Computed values

orthorhombic Zr2PtSi2 [Immm], (100) surface, 5.7 Å film
functional: r2SCAN
electron work function: 4.13 eV

hexagonal Mn4GaC2As [P-6m2], (11-20) surface, 5.8 Å film
functional: PBEsol
electron work function: 4.55 eV